Formula & Space group & Method & Theoretical band gap [eV] \\
\hline
trigonal PtCuAl & P$\bar{3}$m1, trigonal & WC & 0.00 \\